Computed values

Q: What does r²SCAN give for an O atom (bonded to 3 In at 2.09 to 2.15 Å) in amorphous In-Ga-Zn oxide (In:Ga:Zn = 3:1:2) (defect-free, quenched sample 6) (remark: such values missed their lab check; a learned potential made the glass)?
A: The ¹⁷O NMR quadrupolar coupling parameter C_Q is 5.32 MHz and the η_Q is 0.53.

Q: What does ωB97M-V//ωB97X-D3(BJ) give for the gas-phase protolysis SiBr4 + CH3OH → SiBr3OCH3 + HBr?
A: The Eckart tunneling correction factor for the highest transition state at 100 °C is 1, the Eckart tunneling correction factor for the highest transition state at 200 °C is 1, the Eckart tunneling correction factor for the highest transition state at 300 °C is 1 and the Eckart tunneling correction factor for the highest transition state at 400 °C is 1.

Task: estimate the ωB97M-V//ωB97X-D3(BJ) result for the gas-phase silylation reaction RhCl(PF3)2 + SiH4 → Rh(SiH3)(PF3)2 + HCl (remark: not checked against measurements; the saddle lies below the separated products).
Answer: activation enthalpy ΔH‡ at 298 K for the singlet pathway from isolated reactants 9.9 kJ mol⁻¹

Q: What does harmonic transition-state theory on optB88-vdW//rev-vdW-DF2 give for the Al–I scission reaction Al(C5H7O2)I2* → Al(C5H7O2)I* + I* (C5H7O2 = acac) on Al/Co-terminated CoAl(110) (acac: acetylacetonate) (remark: the same calculation in rev-vdW-DF2 missed its lab check on barriers; the barrier may be far too high, as the path may not begin at the reactant's lowest pose)?
A: The base-10 logarithm of the reactive sticking coefficient at 300 °C is 0.0.

Q: What does PBEsol (partly with r²SCAN force constants) + T-matrix and Boltzmann transport give for a N atom occupying an O lattice site in β-gallium sesquioxide (3-fold O site (2 tetrahedral Ga neighbors), q = 0, 1 unpaired e⁻, defect density 1e20 cm^-3) (remark: the same calculation in r2SCAN missed its lab check; leaves out scattering by the defect's spin or reorientation)?
A: The mean defect scattering rate of 1.5 THz phonons is 0.17 ns⁻¹, the mean defect scattering rate of 2 THz phonons is 0.70 ns⁻¹, the mean defect scattering rate of 3 THz phonons is 2.2 ns⁻¹, the mean defect scattering rate of 4 THz phonons is 14 ns⁻¹ and the mean defect scattering rate of 6 THz phonons is 34 ns⁻¹.

Q: What does ωB97M-V//ωB97X-D3(BJ) give for the reactant complex of the gas-phase reaction Si(CH3)3(NHSi(CH3)3) + Si(OH)(CH3)(OSiH3)2 → Si(CH3)(OSiH3)2(OSi(CH3)3) + Si(CH3)3(NH2) (singlet; second reactant: a molecular model of a silanol beside a methyl; surface modeled: a low-k organosilicate) (remark: not checked against measurements)?
A: The H − H(separated reactants) at 298 K is -41.1 kJ mol⁻¹.

Q: What does rev-vdW-DF2//r²SCAN+rVV10 give for the reaction SiH3* → SiH2* + H* (decomposition of an adsorbed fragment; the group's H moves to a surface Si atom that is three or more bonds from its site, and its Si atom bonds to a surface Si atom that is bonded to its site) at the two atoms of one dimer (Si-SiH3 and Si-H) on otherwise clean Si(001)-2×1, with one Ge atom just under the site (2.36 nm² cell) (remark: r2SCAN+rVV10 missed its lab check on barriers; a bare dimer is flat rather than buckled in some state; a spin crossing wasn't calculated; a structure isn't fully relaxed)?
A: The E_a is 1.04 eV.

Q: What does LAK on r²SCAN geometries give for an In atom (with a share of the trapped electrons; neighbours O at 2.06, 2.11, 2.14 and 2.25 Å; nearest metal Ga at 2.77 Å; 1.98 Å from the defect) at an O vacancy (charge 0; the missing O was bonded to 2 In, 1 Ga and 1 Zn; nearest metals Ga at 1.5 Å, Zn at 1.8 Å, In at 2.0 Å, In at 2.5 Å and Zn at 3.3 Å) in a-InGaZnO4 model prepared by cooling at 3 K/ps (remark: such values missed their lab check, which had only other elements; a learned potential made the glass)?
A: The ¹¹⁵In quadrupolar coupling constant C_Q is 128 MHz and the η_Q is 0.53.

Task: estimate the ωB97X-D3(BJ) result for gaseous MoO2.
Answer: dipole moment μ 4.92 D

Task: estimate the HSE06 + Boltzmann transport with a constant mean free path result for orthorhombic nickel diantimonide (NiSb2) (Pnnm, No. 58) (r2SCAN-relaxed structure, c < a < b) (remark: the same calculation in r2SCAN missed its lab check; the mean Hall coefficient's sign depends on the scattering that is assumed).
Answer: ordinary Hall effect (OHE) coefficient in a weak a-axis magnetic field at 295 K (negative for electrons) -1.23 ×10⁻¹⁰ m³/C, initial slope dρ_H/dB of the ordinary Hall resistivity for B ∥ b at 295 K (negative if electron-like) 1.63 ×10⁻¹⁰ m³/C, ordinary weak-field Hall coefficient at 295 K with the field along the c axis (negative for electron-like carriers) -3.65 ×10⁻¹⁰ m³/C and direction-averaged ordinary low-field Hall coefficient R_H at 295 K (negative for electrons) -1.09 ×10⁻¹⁰ m³/C

Task: estimate the optB88-vdW//r²SCAN+rVV10 result for the reaction Mo(MeCp)(CO)2(NO) → Mo(MeCp)(CO)2* + NO* (Mo(MeCp)(CO)2(NO) = dicarbonyl(methylcyclopentadienyl)(nitrosyl)molybdenum) on pristine TiN(100) (surface cell area 1.16 nm²) (remark: r2SCAN+rVV10 missed its lab check on barriers; a structure isn't fully relaxed).
Answer: reaction barrier from the adsorbed state 1.63 eV and energy of the transition state with respect to the separated reactants -0.95 eV

Q: What does a mean-field microkinetic model on r²SCAN+rVV10//rev-vdW-DF2 (worse than guessing on published processes) give for the thermal ALD process for CoSi2 with CoCl2 as the first precursor and Si2H6 as the second reactant on Si-terminated CoSi2(111) (doses: 10 Pa for 2 s then 100 Pa for 10 s, with 5 s purges) (remark: this model missed its lab check; growth from the precursor alone may be false; some by-products' volatility is assumed; saturation is unsure, as dense layers rebuild the surface; a dose's limit may be the assumed depth at some temperatures)?
A: The bottom of the ALD process temperature window, scan of 50–400 °C is 150 °C and the upper temperature limit of the ALD window (scanned from 50 to 400 °C) is 275 °C.

Q: What does PBEsol give for polar orthorhombic (Pca21) ZrO2 with Gd on 3.12% of the cation sites and F on 1.56% of the anion sites (cell relaxed to zero stress, single Zr31GdO63F SQS, lowest-energy polarization inversion path found with no imposed uniformity, 32 f.u.) (remark: not checked against measurements; its saddle is one of uniform reversal)?
A: The energy barrier to polarisation reversal, ΔE_b is 38.4 meV per formula unit.

Q: What does rev-vdW-DF2 give for the elementary step MoO2I2* + * → MoOI2* + O* on Mo(110) (remark: this method missed its lab check; it probably has a faster way to split)?
A: The E_a from the adsorbed reactant is 0.42 eV and the apparent activation barrier, referenced to the gas-phase reactant is -5.86 eV.

Q: What does r²SCAN on HSE06 geometries give for a Fe atom occupying a Si lattice site in 4H-carborundum (P6_3mc, No. 186) (4H polytype, charge -1, spin 5/2, on the hexagonal site of Si, about C3v symmetry, nucleus: Si with 4 C at 1.85 to 1.89 Å, 3.09 Å from the atom with the most spin, mean of 3 alike) (remark: the isotropic part lacks core polarization)?
A: The Fermi-contact hyperfine coupling a for silicon-29 is -4.84 MHz and the anisotropic ²⁹Si hyperfine constant b (A∥ = a + 2b) is -0.60 MHz.

Task: estimate the ωB97M-V//ωB97X-D3(BJ) result for the gas-phase dissociative electron attachment e⁻ + MoO2Cl(NEt2) → MoOCl(NEt2)⁻ + O (remark: not checked against measurements).
Answer: thermochemical threshold at 0 K 4.86 eV

Q: What does LDA give for Ca-Hf co-doped wurtzite AlN with 16.7% Ca and 16.7% Hf on the cation sites ((0001)-oriented film at -2% biaxial strain, single Al32Ca8Hf8N48 special quasirandom structure) (remark: not checked against measurements)?
A: The longitudinal wave velocity along the c axis at constant electric displacement is 7.53 km s⁻¹.

Q: What does r²SCAN-D4//ωB97X-D3(BJ) give for the gas-phase dissociative ionization e⁻ + Ga(C5Me5)Me → GaMe⁺ + C5Me5 + 2 e⁻ (remark: not checked against measurements)?
A: The thermochemical threshold at 0 K is 8.87 eV.

Task: estimate the ωB97X-D3(BJ) result for the post-reaction complex of the abstraction CoCl2 + SiH3 → CoCl + SiH3Cl in the gas phase (spin multiplicity 3).
Answer: scissile Co–Cl bond distance 3.73 Å, Mayer bond order of the reaction's scissile Co–Cl bond 0.02, silicon–chlorine distance for the bond that the reaction forms 2.03 Å and Si-Cl MBO (bond formed on reaction) 1.21

Q: What does transition-state theory on rev-vdW-DF2//r²SCAN+rVV10 (no better than guessing on published processes) give for the initial uptake of (2,4-dimethylpentadienyl)(ethylcyclopentadienyl)ruthenium after the inhibitor aniline (100 Pa; a full layer wherever it stays) on adsorbate-free TiN(100) versus a-Si3N4 with coverages of 4.3 NH2 nm⁻² and 4.3 NH nm⁻² (precursor pressure of 10 Pa) (remark: this method missed its lab check on sticking probabilities; first steps on ideal surfaces, not a film's selectivity; one patch of a glass that a learned potential made; the slab has a lower form; this approach missed its lab check on selectivity; uptake on Si3N4 may be too low; uptake on TiN(100) is rough)?
A: The decimal log of the ratio of uptake rates on TiN(100) and on Si3N4 at 250 °C is -41.7 and the decimal log of the ratio of uptake rates on TiN(100) and on Si3N4 at 350 °C is -35.9.

Q: What does ωB97M-V without VV10//ωB97X-D3(BJ) give for gaseous SbH2(SiH3) (name: dihydrido(silyl)antimony) (remark: not checked against measurements)?
A: The α_iso (static, electronic) is 11.5 Å3.

Task: estimate the PBEsol on r²SCAN geometries result for Al diffusion by exchange with a vacancy in hexagonal molybdenum monophosphide (MoP) (P-6m2, No. 187) (Mo-site substitutional–vacancy pair, vacancy also on the Mo site) (remark: not checked against measurements; a structure wasn't relaxed in its final electronic state; a saddle isn't fully relaxed; activation energies built on it missed their lab check).
Answer: activation energy for migration within the (001) plane 4.03 eV, E_m (3D), upper bound 5.80 eV and energy of the highest solute–vacancy exchange transition state above the lowest-energy solute–vacancy pair 0.67 eV

Q: What does HISS give for interstitial Fe in β-Si3N4 (P63/m) (net spin 3 μB at charge -1 and 2 μB at charge -2, in a metastable form at charge -1) (remark: a lower electronic state was found; such values missed their lab check)?
A: The vertical emission energy for recombination of a conduction band electron with the defect in charge state -1 is 0.23 eV, the E_abs for electron photoemission to the conduction band from q = -2 (vertical) is 2.88 eV, the vertical photoluminescence energy for hole capture at charge -2 is 3.74 eV and the vertical absorption energy for exciting a valence band electron to the defect at charge -1 is 6.40 eV.

Q: What does HSE06 give for tetragonal Hf4CuP (P4/mcc, No. 124) (r²SCAN geometry)?
A: The Sharvin conductance per unit area through the (001) plane is 0.480 ×10¹⁵ S/m², the Sharvin conductance per unit area through the (100) plane is 0.365 ×10¹⁵ S/m², the Sharvin conductance per unit area through the (110) plane is 0.381 ×10¹⁵ S/m², the Sharvin conductance per unit area through the (101) plane is 0.459 ×10¹⁵ S/m² and the Sharvin conductance per unit area through the (111) plane is 0.452 ×10¹⁵ S/m².